First-principles data

LDA gives the (101) surface of Hf₂Ge (I4/mcm, tetragonal) (8.2 Å thick film) a work function Φ of 3.56 eV. r2SCAN predicts that the (110) surface of GaCoMo (F-43m, cubic) (9.8 Å thick film) has a work function Φ of 4.49 eV. r2SCAN predicts that the (110) surface of Al₅GaFe₄ (P4/mmm, tetragonal) (4.1 Å thick film) has a work function Φ of 4.43 eV. r2SCAN gives the (100) surface of Fe₂YbGe₂ (I4/mmm, tetragonal) (3.9 Å thick film) a work function Φ of 4.30 eV. PBEsol predicts that a (110) film of InPtMg (~11 Å thick, outermost In replaced by Ga) has a work function Φ of 3.93 eV. AM05 gives the (11-20) surface of Ru₄Mo₃W (P-6m2, hexagonal) (6.9 Å thick film) a work function Φ of 3.73 eV. r2SCAN+SOC gives the (110) surface of Au₄PtY₅ (P4/mmm, tetragonal) (10.0 Å thick film) a work function Φ of 3.30 eV. HSE06 gives the (11-20) surface of Ag3Al (P-6m2) (5.8 Å film) a work function Φ of 3.95 eV.